Computed values

Within HSE06 hybrid DFT, a nearest-neighbor Ca_Ga–Mg_Ga pair in hexagonal GaN (charge -1, spin 1/2, about Cs symmetry, nucleus: Mg with 4 N at 2.01 to 2.09 Å, part of the defect, 2.09 Å from the atom with the most spin) (remark: the isotropic part lacks core polarization) is found to have an isotropic HFCC of magnesium-25 of 3.50 MHz and a ²⁵Mg axial hyperfine parameter b (A∥ = a + 2b) of -0.37 MHz.
gaseous Te(tBu) (name: (tert-butyl)tellurium) was studied in binary-encounter-Bethe (BEB) theory on G0W0 levels//ωB97X-D3(BJ) (remark: not checked against measurements), where its total electron-impact ionization cross section Q_ion(8 eV) equals 0.0513 Å², its total electron-impact ionization cross section Q_ion(10 eV) equals 0.914 Å², its total electron-impact ionization cross section Q_ion(12 eV) equals 2.14 Å², its total electron-impact ionization cross section Q_ion(15 eV) equals 4.30 Å², its total electron-impact ionization cross section Q_ion(20 eV) equals 8.35 Å² and its total electron-impact ionization cross section Q_ion(30 eV) equals 13.7 Å².